First-principles data

C on O's site near the interface of amorphous SiO2 on amorphous InGaZnO4, 1.7 Å into the amorphous InGaZnO4 from interface 1
functional: HISS
remark: one site in one model; one charge is only metastable; the glass itself may hold the carrier; the same calculation in HSE06 missed its lab check
thermodynamic charge-state transition energy (-1/-2) measured from the valence band top of amorphous InGaZnO₄: 3.94 eV